Computed values

CHGNet 0.3.0 (machine-learned potential) predicts that Pb4SnSe2Te3 (R-3m) (+1.5% biaxial strain in the (0001) plane) has a strain energy of 0.840 meV atom⁻¹ and an average in-plane stress (σxx + σyy)/2 (tensile > 0) of 0.277 GPa.
PBEsol predicts that Ga3Mn2 (No. 164) (ε_biax = -3.6% in the (0001) plane, all other strains zero) has a strain energy of 43.77 meV atom⁻¹ and an average in-plane stress (σxx + σyy)/2 (tensile > 0) of -14.99 GPa.
SevenNet-l3i5 (machine-learned potential) gives NbTa5 (No. 164) (-0.75% [0001] uniaxial strain) a strain energy of 0.106 meV atom⁻¹ and an applied uniaxial stress (σ > 0 for tension) of -0.250 GPa.
PBEsol gives wolframite-type magnesium tungsten oxide (No. 13) (-1% [010] uniaxial strain) a strain energy of 0.694 meV atom⁻¹ and an applied uniaxial stress (σ > 0 for tension) of -1.665 GPa.
rVV10 predicts that CdTeMoO6 (No. 113) (+3% [110] uniaxial strain) has a strain energy of 4.124 meV atom⁻¹ and an applied uniaxial stress (σ > 0 for tension) of 2.986 GPa.
SevenNet-0 (machine-learned potential) gives SnHgCuAgTe4 (No. 82) (+3% [100] uniaxial strain) a strain energy of 1.573 meV atom⁻¹ and an applied uniaxial stress (σ > 0 for tension) of 0.529 GPa.
bond-order (force field) predicts that wurtzite zinc telluride (ε_biax = -2.4% in the (10-10) plane, all other strains zero) has a strain energy of 14.51 meV atom⁻¹ and an average in-plane stress (σxx + σyy)/2 (tensile > 0) of -3.745 GPa.
PBEsol predicts that Ga5Al2Sb7 (I-4m2) (+2.4% uniaxial strain along [001], other dimensions held) has a strain energy of 3.912 meV atom⁻¹ and an applied uniaxial stress (σ > 0 for tension) of 1.891 GPa.
PET-MAD-S 1.6 (machine-learned potential) predicts that LaB4C4 (No. 187) ((0001) plane strained biaxially by +1.2%) has a strain energy of 5.641 meV atom⁻¹ and an average in-plane stress (σxx + σyy)/2 (tensile > 0) of 5.631 GPa.
TM gives orthorhombic tridymite (silicon dioxide) (No. 20) ((010) plane strained biaxially by +2.4%) a strain energy of 1.122 meV atom⁻¹ and an average in-plane stress (σxx + σyy)/2 (tensile > 0) of 0.860 GPa.
PBEsol gives AuW3 (No. 223) (+1.6% strain along [111], no Poisson relaxation) a strain energy of 4.185 meV atom⁻¹ and an applied uniaxial stress (σ > 0 for tension) of 5.297 GPa.
r2SCAN predicts that Cu4SrBa3O8 (No. 8) ((010) plane strained biaxially by +3%) (remark: doubtful) has a strain energy of 14.20 meV atom⁻¹.
MACE-MPA-0 (machine-learned potential) gives Ta3B2 (No. 127) ((110) plane strained biaxially by -1.5%) a strain energy of 11.19 meV atom⁻¹ and an average in-plane stress (σxx + σyy)/2 (tensile > 0) of -9.588 GPa.
r2SCAN gives In3AsS3 (No. 8) ((010) plane strained biaxially by -1.5%) a strain energy of 2.801 meV atom⁻¹ and an average in-plane stress (σxx + σyy)/2 (tensile > 0) of -1.025 GPa.
SevenNet-l3i5+D3(BJ) (machine-learned potential) gives ZnCu2Ca2O2S2 (No. 139) ((100) plane strained biaxially by -3%) a strain energy of 15.38 meV atom⁻¹ and an average in-plane stress (σxx + σyy)/2 (tensile > 0) of -6.178 GPa.
MACE-MPA-0 (machine-learned potential) predicts that Ga2In2GeO8 (No. 12) ((001) plane strained biaxially by -3%) has a strain energy of 18.17 meV atom⁻¹ and an average in-plane stress (σxx + σyy)/2 (tensile > 0) of -7.460 GPa.
SevenNet-l3i5 (machine-learned potential) predicts that cubic perovskite strontium titanium oxide ((111) plane strained biaxially by -2.4%) has a strain energy of 15.15 meV atom⁻¹ and an average in-plane stress (σxx + σyy)/2 (tensile > 0) of -8.493 GPa.
CHGNet 0.3.0+D3(BJ) (machine-learned potential) gives Pt3SSe5 (No. 157) (+1.5% strain along [11-20], no Poisson relaxation) (remark: doubtful: it relaxed to a cell whose proportions differ from the given one's by over 8%) a strain energy of 1.311 meV atom⁻¹ and an applied uniaxial stress (σ > 0 for tension) of 1.578 GPa.
PBEsol predicts that gamma-trilithium phosphate (ε_biax = +3% in the (010) plane, all other strains zero) has a strain energy of 8.311 meV atom⁻¹ and an average in-plane stress (σxx + σyy)/2 (tensile > 0) of 4.276 GPa.
PET-OMAD-S (machine-learned potential) predicts that LiCo2SbSe4 (I-42m) (-1% biaxial strain in the (001) plane) has a strain energy of 0.480 meV atom⁻¹ and an average in-plane stress (σxx + σyy)/2 (tensile > 0) of -0.353 GPa.
PET-MAD-S 1.6 (machine-learned potential) predicts that stannite HgCu2SiTe4 (+1% [100] uniaxial strain) has a strain energy of 0.312 meV atom⁻¹ and an applied uniaxial stress (σ > 0 for tension) of 0.367 GPa.
MACE-MPA-0 (machine-learned potential) gives AgEuTeF (No. 129) (-1.5% [110] uniaxial strain) a strain energy of 0.963 meV atom⁻¹ and an applied uniaxial stress (σ > 0 for tension) of -0.913 GPa.
MACE-MPA-0 (machine-learned potential) predicts that B2 RuTi (+1.5% [111] uniaxial strain) has a strain energy of 2.137 meV atom⁻¹ and an applied uniaxial stress (σ > 0 for tension) of 3.084 GPa.
GFN1-xTB (tight binding) gives Bi2PbTe2Se2 (No. 10) (+3% strain along [100], no Poisson relaxation) a strain energy of 5.328 meV atom⁻¹ and an applied uniaxial stress (σ > 0 for tension) of 1.820 GPa.
PET-OMAD-S (machine-learned potential) gives Bi4In2Ba3 (No. 12) (+0.5% [001] uniaxial strain) a strain energy of 0.092 meV atom⁻¹ and an applied uniaxial stress (σ > 0 for tension) of 0.169 GPa.
r2SCAN predicts that CdCu2GeTe4 (No. 82) (ε_biax = -4.5% in the (001) plane, all other strains zero) has a strain energy of 46.32 meV atom⁻¹ and an average in-plane stress (σxx + σyy)/2 (tensile > 0) of -6.259 GPa.
r2SCAN gives Hg2SnZn3S6 (No. 1) (-1.2% [100] uniaxial strain) a strain energy of 0.512 meV atom⁻¹ and an applied uniaxial stress (σ > 0 for tension) of -0.561 GPa.
r2SCAN+rVV10 gives Pt2MoSe5Te (No. 8) (+0.75% [010] uniaxial strain) a strain energy of 0.446 meV atom⁻¹ and an applied uniaxial stress (σ > 0 for tension) of 0.889 GPa.
PET-OMAD-S+D3(BJ) (machine-learned potential) predicts that Al6Te2Se3S (No. 156) (ε_biax = +2% in the (0001) plane, all other strains zero) has a strain energy of 6.606 meV atom⁻¹ and an average in-plane stress (σxx + σyy)/2 (tensile > 0) of 2.034 GPa.
r2SCAN gives Au (Fm-3m) (-1.5% biaxial strain in the (111) plane) (remark: doubtful) a strain energy of 1.973 meV atom⁻¹.
MACE-MPA-0 (machine-learned potential) predicts that CuNa2SbS4 (No. 38) ((001) plane strained biaxially by -1.5%) (remark: doubtful: it relaxed to a cell whose proportions differ from the given one's by over 8%) has a strain energy of 0.782 meV atom⁻¹ and an average in-plane stress (σxx + σyy)/2 (tensile > 0) of -0.352 GPa.
vdW-DF2 gives Sc2Te3 (Fddd) (+1.5% biaxial strain in the (100) plane) a strain energy of 2.800 meV atom⁻¹ and an average in-plane stress (σxx + σyy)/2 (tensile > 0) of 0.962 GPa.